Simulation summary

When HfZrSb [P4/nmm] is calculated with r²SCAN, the nearest neighbours (Hf–Hf) is 2.88 Å and the nearest neighbours (Zr–Sb) is 2.95 Å.

When AgZnGa [C2/m, no. 12] is calculated with r²SCAN, the formation energy is 0.1 eV per atom.